rearranged form of amorphous Al2O3 with F, one impact of a neutral 25 eV Ar atom, incident along the normal, on a line that passes 1.32 Å from F 0.7 Å above the top and 1.45 Å from Al 0.5 Å below the top, slab at 0 K, at the moment of the greatest force on the projectile by PBEsol on r²SCAN geometries (remark: not checked against measurements; one trajectory, not a mean; a learned potential made the glass) → potential energy (relative to the slab at rest and the projectile far away) 7.49 eV
reaction Ti(CH3)2Cp2* + H* → Ti(CH3)2(Cp)* + CpH* on Si-terminated C54-TiSi2(111) precovered with 13.2 H per nm², slab area 1.82 × 10⁻¹⁴ cm² per cell by RPBE//rev-vdW-DF2 (remark: the layer has a lower arrangement that the search missed; the surface itself rearranges; the layer rearranges into a lower form than its reference; the search may have missed a lower arrangement of the layer; may include a further rebuilding of the surface; only an estimate, as no saddle converged; the clean surface's cell may differ in width; the clean surface's value is doubtful) → energy of the transition state less that on the clean surface, both relative to the gas -0.57 eV
gaseous SiF(OEt), name: ethoxofluorosilicon by G0W0@ωB97X-D3(BJ)//ωB97X-D3(BJ) → binding energy of occupied level 7 (counted from the highest, with levels of like energy grouped) 15.4 eV, binding energy of occupied level 8 (counted from the highest, with levels of like energy grouped) 15.6 eV, binding energy of occupied level 9 (counted from the highest, with levels of like energy grouped) 16.7 eV, binding energy of occupied level 10 (counted from the highest, with levels of like energy grouped) 17.2 eV, binding energy of occupied level 11 (counted from the highest, with levels of like energy grouped) 18.4 eV
amorphous indium gallium zinc oxide with an atomic ratio of In:Ga:Zn = 1:1:4, In atom (bonded to 6 O; 3.94 Å from the defect) at interstitial H (charge -1; as H on metal; nearest metals Zn at 1.8 Å, Ga at 1.8 Å, Zn at 2.2 Å, Zn at 2.5 Å and Zn at 2.7 Å) by DFT (r2SCAN) (remark: such values missed their lab check, which had only other elements; a learned potential made the glass; usually not the lowest form at this charge) → quadrupole coupling C_Q of ¹¹⁵In -174 MHz, field-gradient asymmetry η 0.43
GaN(0001), with OH on three in four of the top Ga atoms and H2O on the rest, after adsorbing 5.7 HCl per nm², removal of one surface atom as NH3(g), 1.05 nm² cell by rev-vdW-DF2//r²SCAN+rVV10 (remark: not checked against measurements; a rebuilt layer, which a real surface needn't reach; an upper bound; the polar slab has an unscreened field; the starting surface has a lower form) → removal energy (at the easiest site found, with any ligands taken from the surface) 1.43 eV
reaction Sc(Me-amd)Cp2* → Sc(CH3NC(CH3)NCH2)Cp2* + H* on Al/Sc-terminated Al3Sc(111) precovered with 15.3 Al per nm², 2.03 nm² cell, Me-amd: N,N'-dimethylacetamidinate by harmonic transition-state theory on RPBE//rev-vdW-DF2 (remark: the surface itself rearranges; the layer rearranges into a higher form than its reference, and a lower one may exist; only an estimate, as no saddle converged; may be too fast, as any rise to the separated fragments isn't counted; the reactant is unbound in this method, so this means little) → log10 of the forward rate constant in s⁻¹ (200 °C) -2.2, log10 of the forward rate constant in s⁻¹ (300 °C) 0.3, log10 of the forward rate constant in s⁻¹ (400 °C) 2.0
amorphous GaZnO_x (Ga/Zn = 2/1), O atom (bonded to 2 Ga and 1 Zn at 1.81 to 1.99 Å) (the higher in coupling of 2 such), defect-free, melt-quenched sample 6 by r²SCAN with semicore states (remark: such values missed their lab check; a learned potential made the glass; the sign means little, as η is near 1) → quadrupole coupling C_Q of ¹⁷O 4.33 MHz
F-doped amorphous In-Ga-O (one F_O, In:Ga = 1:1), O site originally coordinated by two Ga at 1.88 and 1.93 Å and one In at 2.17 Å by HISS (remark: a learned potential made the glass; not checked against measurements; one site in one model; includes a lasting rearrangement of the glass) → Fermi level, counted upwards from the conduction band minimum, at which the ion takes two electrons and parts into a neutral O vacancy and a distant ion (charge +1) 0.58 eV
α-quartz SiO2 (space group P3221), Hf on Si's site next to interstitial F, net spin 0 μB at charge +1 and 1 μB at charge 0, in a metastable form at charge 0 by HISS (remark: it has rearranged away from the named sites; the same atoms are lower as another defect; a lower electronic state was found; the carrier changes its orbital on the way; one vibration describes it poorly; such barriers missed their lab check, and real ones can be far lower) → classical capture barrier from the configuration-coordinate curves (hole capture at charge 0) 1.14 eV
cubic lanthanum sesquioxide (space group Ia-3), Al_La, Wyckoff 24d, CN = 6 (O), d_avg = 2.45 Å by hybrid DFT (HSE06) → distance from the Al atom to its nearest neighbour, O (charge +2) 1.80 Å, displacement of the Al atom from the lattice site (charge +2) 0.64 Å, distance from the Al atom to its nearest neighbour, O (charge 0) 1.86 Å, displacement of the Al atom from the lattice site (charge 0) 0.31 Å, distance from the Al atom to its nearest neighbour, O (charge -1) 1.82 Å, displacement of the Al atom from the lattice site (charge -1) 0.76 Å
N2O(ads) on C6H6-precovered Mo(110) with a C6H6 areal density of 1.7 × 10^14 cm⁻², slab area 1.75 × 10⁻¹⁴ cm² per cell by r²SCAN+rVV10//rev-vdW-DF2 (remark: the same calculation in rev-vdW-DF2 missed its lab check on clean surfaces; an adsorbed state may be short-lived; it may split as it lands) → adsorption energy (negative if bound) -3.26 eV
amorphous form of In2O3, In atom (with a share of the trapped electrons; neighbours O at 2.14, 2.17 and 2.18 Å; H at 2.08 Å; nearest metal In at 2.85 Å; 1.69 Å from the defect) at an O vacancy holding one H (charge -1; as H on metal; the missing O was bonded to 3 In; nearest metals In at 1.7 Å, In at 1.9 Å, In at 2.2 Å, In at 3.3 Å and In at 3.7 Å) by HSE06 on r²SCAN geometries (remark: such values missed their lab check, which had only other elements; a learned potential made the glass; the structure isn't a minimum in HSE06; it may ionize in a larger cell; metals trap two of the electrons, and in HSE06 such forms are almost never as stable as charge +1) → quadrupole coupling C_Q of ¹¹⁵In -264 MHz, field-gradient asymmetry η 0.17
reaction N2H4* → 2 NH2* on Ru(0001) precovered with 1.3 cod per nm², 1.59 nm² cell, cod: 1,5-cyclooctadiene by rev-vdW-DF2 (remark: not checked against measurements) → reaction energy (each species adsorbed separately) -1.77 eV
AlN, layered hexagonal, buckling suppressed by constraint, Y dopant on 33.3% of cation sites, -3% biaxial strain relative to the wurtzite phase's (0001) plane, one Al32Y16N48 SQS cell by r²SCAN+rVV10 → mean Bader charge of Al 2.46 e, mean Bader charge of Y 1.98 e, mean Bader charge of N -2.30 e
(V_O + H) near the interface of amorphous SiO2 with overlying orthorhombic HfO2(100), at a depth of 0.7 Å in orthorhombic HfO2, measured from interface 1 by hybrid DFT (HSE06) (remark: one site in one model; shallow levels aren't counted; the passivant doesn't stay bonded at the defect; the defect moves or rebonds away from this site; its depth differs with its charge) → stable charge with the Fermi level at the VBM of orthorhombic HfO2 3 e, stable charge with the Fermi level at the CBM of orthorhombic HfO2 -1 e
gas-phase abstraction Ir(EtCp)(CO)2 + Cl → Ir(cyclo[C(CHCH3)CHCHCHCH])(CO)2 + HCl by collision theory for hard spheres 5 Å across (remark: not checked against measurements; no saddle was found, and the real rate may be far lower) → log10 of an upper bound on the rate constant in cm³ molecule⁻¹ s⁻¹ (100 °C, high-pressure limit) -9.4, log10 of an upper bound on the rate constant in cm³ molecule⁻¹ s⁻¹ (200 °C, high-pressure limit) -9.4, log10 of an upper bound on the rate constant in cm³ molecule⁻¹ s⁻¹ (300 °C, high-pressure limit) -9.3, log10 of an upper bound on the rate constant in cm³ molecule⁻¹ s⁻¹ (400 °C, high-pressure limit) -9.3
short-circuited Al(111)/wurtzite AlN(0001)/Al(111) capacitor, 8 cation planes thick, fcc Al strained to fit the film, abrupt single-domain model, polarized from bottom to top, with one N vacancy in the layer of cation plane 5 from the bottom, one per 58 Å², neutral cell, planes counted from the interface that the polarization points away from by r²SCAN+rVV10 (remark: not checked against measurements; an electrode reconstructed) → out-of-plane polar cation-anion offset in cation plane 7 0.63 Å, out-of-plane polar cation-anion offset in cation plane 8 0.66 Å
SiH3/NiSi(111) adsorption system (Ni/Si-terminated, 8.6 CO/nm² preadsorbed), slab area 1.16 × 10⁻¹⁴ cm² per cell by RPBE//rev-vdW-DF2 (remark: the same calculation in rev-vdW-DF2 missed its lab check on clean surfaces; the surface itself rearranges; the layer rearranges into a higher form than its reference, and a lower one may exist) → formation energy (against SiH4(g) and H2(g)) 0.23 eV, change in adsorption energy from the clean surface (positive if weaker) 0.76 eV
MgCl2(10-14) surface, reaction Mg* + PF3(g) → Mg(PF3)* at a top Mg atom (originally bonded to 5 Cl), periodic surface cell, 1.56 nm² in area by RPBE//r²SCAN+rVV10 (remark: not checked against measurements) → reaction energy of the ligand's uptake 0.08 eV
vacuum-separated Hf0.5Zr0.5O2 (011) slab containing 8 cation planes and constructed from the non-centrosymmetric orthorhombic structure (space group Pca2_1), [001] polar axis, Hf and Zr on alternating atomic planes, pristine surfaces by r²SCAN+rVV10 (remark: not checked against measurements; it may have no barrier to the lower form; only metastable) → mean cation Bader charge in cation layer 1 (counted from the polarization's positive face) 2.58 e, mean cation Bader charge in cation layer 2 (counted from the polarization's positive face) 2.66 e, mean cation Bader charge in cation layer 3 (counted from the polarization's positive face) 2.66 e, mean cation Bader charge in cation layer 4 (counted from the polarization's positive face) 2.66 e, mean cation Bader charge in cation layer 5 (counted from the polarization's positive face) 2.66 e, mean cation Bader charge in cation layer 6 (counted from the polarization's positive face) 2.67 e
amorphous indium gallium zinc oxide with an atomic ratio of In:Ga:Zn = 2:1:2, O atom (bonded to 1 In and 3 Zn; 3.97 Å from the defect) at an O vacancy holding one H (charge -1; as H on metal; the missing O was bonded to 3 In and 1 Ga; nearest metals Ga at 1.8 Å, In at 2.2 Å, In at 2.4 Å, In at 2.5 Å and Ga at 3.4 Å) by LAK on r²SCAN geometries (remark: such values missed their lab check; a learned potential made the glass; it may ionize in a larger cell; metals trap two of the electrons, and in HSE06 such forms are almost never as stable as charge +1) → quadrupole coupling C_Q of ¹⁷O 1.14 MHz
reaction Rh(C2H4)2(acac)* → Rh(C2H4)(acac)* + C2H4* on Rh(100), acac: acetylacetonate by harmonic transition-state theory on r²SCAN+rVV10//rev-vdW-DF2 (remark: the same calculation in rev-vdW-DF2 missed its lab check on barriers; DFT didn't follow the whole path) → log10 of the forward rate constant in s⁻¹ (200 °C) 11.4, log10 of the forward rate constant in s⁻¹ (300 °C) 11.7, log10 of the forward rate constant in s⁻¹ (400 °C) 11.9, log10 of the backward rate constant in s⁻¹ (300 °C, per site at unit coverages) 2.0, log10 of the reaction probability per collision from the gas (300 °C) 0.0
ordered Mg0.5Zn0.5O (space group Pmc21), Si_O, ordered alloy structure, 2a position with a local environment of 2 Mg and 2 Zn, site–neighbour distances averaging 1.98 Å by DD-RSH-CAM (remark: an unsure finite-size correction; the host's gap may be too wide) → transition level above valence band (+6/+5) 2.51 eV, transition level below conduction band (+6/+5) 3.22 eV
β-Si3N4(0001) with 6.0 NH2 and 6.0 NH per nm², gain peak (mostly the scissor of NH2 bonded to Si) in the infrared difference spectrum (after less before, reacting groups only, field normal to the surface, 20 cm-1 line width) of the step N-HfCl(NH2)2* + NH3 → N-Hf(NH2)3* + HCl (earlier: HfCl4 binds at N-H and loses Cl as HCl, then NH3 replaces the grafted group's Cl with NH2, releasing HCl (twice)), 1.5 nm² cell by r²SCAN+rVV10 (remark: such values missed their lab check in r2SCAN+rVV10; the product may have lower forms) → harmonic wavenumber 1577 cm-1